Computed values

a mean-field microkinetic model on r²SCAN+rVV10//rev-vdW-DF2 (worse than guessing on published processes) gives thermal ALD of molybdenum on Mo(110) with MoI4 as the precursor, followed by CH3CH2I and then H2 (doses: 10 Pa for 2 s then 100 Pa for 10 s then 100 Pa for 10 s, with 5 s purges) (remark: this model missed its lab check; no growth of Mo; that may be false, as this functional puts deposition too far uphill) a net growth per cycle (GPC) of Mo at 100 °C of 0.00 atoms/nm², a net growth per cycle (GPC) of Mo at 200 °C of 0.00 atoms/nm² and a net growth per cycle (GPC) of Mo at 300 °C of 0.017 atoms/nm².